## Si2CN4 (space group Aea2), -2.4% uniaxial strain along [100]
GFN1-xTB (tight binding) results
computed lowest direct bandgap: 3.979 eV

## GeAs2Te4 (space group R-3m), +1.2% biaxial strain in the (0001) plane
HSE06 results
computed lowest direct bandgap: 0.468 eV

## CaGaAlS4 (space group Cmcm)
LDA results
computed lowest direct bandgap: 1.528 eV

## RbZnSb (space group P-6m2)
HSE06 results
computed lowest direct bandgap: 1.123 eV